Computed values

an O vacancy occupied by two H in amorphous In-Ga-Zn oxide with In:Ga:Zn = 2:1:3 was studied in HISS (remark: a learned potential made the glass; not checked against measurements), where its σ of the lowest single-hop Em over sites (H transfer from metal to metal, charge 0) equals 0.66 eV.
Na on Al's site in InAl7N8 in Cm (an ordered alloy, on the 2a site with 4 N neighbours at a mean 1.91 Å) was studied in DD-RSH-CAM, where its 0–0 transition energy for electron capture starting from charge state -1 equals 2.89 eV, its reorganisation energy λ for electron capture by a centre of charge -1 equals 0.65 eV, its mean energy of the phonons coupled to electron capture by a center of charge -1 equals 73 meV, its lower bound on the Huang–Rhys factor S for electron capture in charge state -1 equals 9.0, its classical activation energy for non-radiative electron capture by a centre of charge -1 equals 1.91 eV and its emission peak energy for radiative electron capture in charge state -1 equals 2.24 eV.